r²SCAN predicts that the (Ca_Al + V_N) complex in wurtzite AlN [P6₃mc] (q = +2) (remark: such values missed their lab check) has an initial-state N 1s binding-energy shift from the perfect crystal (mean over 2 atoms 2.7 Å from the defect's centre, the lower in value of 2 sorts there) of -0.11 eV, an initial-state N 1s binding-energy shift from the perfect crystal (one atom 2.7 Å from the defect's centre, the higher in value of 2 sorts there) of 0.02 eV, an initial-state N 1s binding-energy shift from the perfect crystal (one atom 2.9 Å from the defect's centre) of 1.30 eV, an initial-state N 1s binding-energy shift from the perfect crystal (mean over 2 atoms 3.2 Å from the defect's centre, the lower in value of 2 sorts there) of 1.42 eV, an initial-state N 1s binding-energy shift from the perfect crystal (mean over 2 atoms 3.2 Å from the defect's centre, the higher in value of 2 sorts there) of 1.48 eV and an initial-state N 1s binding-energy shift from the perfect crystal (mean over 2 atoms 3.5 Å from the defect's centre) of 1.16 eV.
rev-vdW-DF2 predicts that Pt(CH₃)₂(CO)₂ adsorbed on Si-terminated PtSi(011) (axes b < a < c) precovered with 15.8 Si per nm² (lateral cell area: 1.58 nm²) (remark: this method missed its lab check on clean surfaces; the surface itself rearranges; the search may have missed a lower arrangement of the layer) has an adsorption energy (negative if bound) of -1.08 eV.